Cd2Mg2S3Se(010) surface [Cm], slab thickness = 6.2 Å by DFT-r2SCAN => E_vac − E_VBM 6.23 eV
BeCdP4SiSn [I-4] by vdW-DF3-opt1 => cell volume per atom 20.6 A^3/atom
Cs2S3TeY2(11-20) surface [P3m1], slab thickness = 6.2 Å by HISS+SOC => E_vac − E_VBM 4.19 eV
Hg4S2SeTe [I-42m], v_S^0 center, 32-atom supercell by DFT-PBEsol => mean outward displacement of first-shell atoms from the defect site 0.007 Å, maximum host-atom displacement Δr_max 0.990 Å
Al8As5Sb3 [P1], Te substituting for Sb (site 3 of 3), 1 in 6 by DFT-r2SCAN => a 4.177 Å, cell parameter along the b axis 9.217 Å, lattice constant c 10.96 Å, ⟨d⟩ from the doped site to its 4 NNs 2.723 Å, relative variation of the volume per atom -0.110 %
Cl2CsCu2I [P21/m], Cl_i^0 center, 24-atom supercell, referenced to the pure elements by MACE-MPA-0+D3(BJ) (machine-learned potential) => E_f -0.30 eV
CrMg6MnO8 [P4/mmm], v_Mg^0 center (site 1 of 3), 32-atom supercell, referenced to the pure elements by OFR2 (remark: doubtful: it includes the strain energy of another functional's geometry) => E_f 1.36 eV
orthorhombic Ba2SiO4 [Pnma], Na substituting for Ba (20-fold site), 1 in 8 by DFT-r2SCAN => net magnetic moment of the simulation cell (spin only) 0.999 μB, maximum local spin moment 0.289 μB